Simulation summary

| Formula | Space group | Method | Result |
|---|---|---|---|
| Pb(NH3)2Cl2 | C2/m | r²SCAN+rVV10 | effective electron mass in the b direction 0.34 mₑ; me* at 23° from [101̄] 1.1 mₑ; me* at 18° from [101] 6.1 mₑ |
| Ag₃OsCl₈ | No. 21 | r²SCAN+rVV10 | energy above the ground-state hull 39 meV per atom; cohesive energy 3.04 eV per atom; ρ 4.48 g/cc; DFT+SOC formation energy -0.657 eV per atom |